DFT results

When the reaction Al(EtCp)(CH3)2* → Al(CH3)2* + (EtCp)* on Al-terminated NiAl(100) is calculated with rev-vdW-DF2 (remark: this method missed its lab check; an adsorbate's ring lies on the surface, and has nearly left its metal; no saddle, as the path falls straight to the products), the proposed-path barrier height above the adsorbed initial state is 0.15 eV.